Calculated properties

Within SOGGA, the (100) face of ScRhCuSi$_2$ [I$\bar{4}$m2, no. 119] (7.7 Å film) is found to have a near-Fermi-level density of states (DOS, window half-width ≈ 0.2 eV) of 0.585 states/eV per atom.
Within DFT-PBEsol, TaNb2Ge2 [P4/mbm] is found to have a near-Fermi-level density of states (DOS, window half-width ≈ 0.2 eV) of 0.596 states/eV per atom.
The (100) surface of LaNiGe3 [I4mm] (8.7 Å film) was studied in DFT-HSE06 (remark: doubtful), where its near-Fermi-level density of states (DOS, window half-width ≈ 0.2 eV) equals 0.204 states/eV per atom.
Within DFT-HSE06, FeIr$_2$Rh [I4/mmm, no. 139] is found to have a near-Fermi-level density of states (DOS, window half-width ≈ 0.2 eV) of 0.528 states/eV per atom, a spin polarization around the Fermi energy of -6.97 % and a largest atomic spin magnetic moment of 3.571 μB.
A slab model of the (110) surface of RhPt$_4$ (about 9 Å thick ({210} on the underlying cubic axes), with Ni for the outermost Pt) was studied in HLE17, where its near-Fermi-level density of states (DOS, window half-width ≈ 0.2 eV) equals 1.019 states/eV per atom, its spin polarization around the Fermi energy equals -59.07 % and its largest atomic spin magnetic moment equals 1.222 μB.
A slab model of the (001) surface of Ti$_5$O$_2$ (about 8 Å thick) was studied in HISS, where its near-Fermi-level density of states (DOS, window half-width ≈ 0.2 eV) equals 0.367 states/eV per atom.
Within DFT-PBEsol, the (11$\bar{2}$0) face of CaScSe$_2$ [R$\bar{3}$m, no. 166] (7.9 Å film) is found to have a near-Fermi-level density of states (DOS, window half-width ≈ 0.2 eV) of 0.562 states/eV per atom.
The (100) face of TaV$_2$Co$_5$ [I4/mmm, no. 139] (3.6 Å film) was studied in DFT-r2SCAN, where its near-Fermi-level density of states (DOS, window half-width ≈ 0.2 eV) equals 1.197 states/eV per atom.